Calculated properties

Q: What does PBEsol give for Y5AgS4 (space group C2/m)?
A: The atomic volume is 21 A^3/atom.

Task: estimate the r²SCAN result for YIrGa (space group No. 62).
Answer: atomic volume 19 A^3/atom

Task: estimate the r2SCAN+D3(BJ) result for In3SeF7 (space group No. 156).
Answer: atomic volume 21 A^3/atom

Q: What does MACE-MPA-0 (machine-learned potential) give for Y2Ni2AlGa3 (space group No. 8)?
A: The atomic volume is 17 A^3/atom.